Calculated properties

formula  space group  theory  remark  net magnetic moment μ [Bohr magnetons per atom]
Nb₃N₂  Immm  HSE06  -  0.00
IrLa₅Sb₂  Pnma  r²SCAN  -  0.00
Co₁₆CdGe₇O₃₂  P4̄3m  r²SCAN+U  the magnetic order is undecided  0.50
In₅Mn₂Hf₄  P2/m  r²SCAN  -  0.41
Ba8Bi15NbO48  P312  r²SCAN  -  0.00
Re₂KO₄F₇  P2/c  r²SCAN+rVV10  -  0.00
V₅FePbO₁₁  Cmc2₁  r²SCAN+U  the magnetic order is undecided  0.17
PdLi₂O₃  C2/m  r²SCAN+rVV10  -  0.00